DFT results

InP, P$_{In}$-P$_{In}$ pair, charge +1, spin 1/2, about C1 symmetry, nucleus: P with 3 P at 2.18 to 2.26 Å, part of the defect, 2.63 Å from the atom with the most spin / DD-PBE0 on HSE06 geometries (remark: this charge is never the stable one; the isotropic part lacks core polarization) / ³¹P isotropic hyperfine interaction a$_{iso}$ 1633 MHz / anisotropic part of the ³¹P hyperfine tensor, (A∥ − a$_{iso}$)/2 59.4 MHz